First-principles data

When Ni-site Re in amorphous Ni50Ta50 (mean over sites) is calculated with PBEsol on r2SCAN geometries (remark: not checked against measurements; a learned potential made the glass; only 2 sites gave a value; sites were chosen for an easy hop of the host's atom), the energy gained on bringing a Ni vacancy from far away to a neighbouring site is 0.24 eV and the migration energy for exchange with a neighbouring Ni vacancy is 1.48 eV.
We ran r2SCAN on Ga on Ni's site in amorphous Ni60Nb40 (mean over sites) (remark: not checked against measurements; a learned potential made the glass; only 2 sites gave a value; sites were chosen for an easy hop of the host's atom) and found that its energy gained on bringing a Ni vacancy from far away to a neighbouring site is 0.14 eV and its migration energy for exchange with a neighbouring Ni vacancy is 0.13 eV.